First-principles data

crystal & space group & functional & sizes of spin moments (with spin-orbit coupling, Fe) [μB] & sizes of spin moments (with spin-orbit coupling, Pd) [μB] & net spin moment (with spin-orbit coupling) [μB per formula unit] \\
\hline
Fe2Pd8Au & C2/m & r²SCAN & 3.54 & 0.29 & 9.16 \\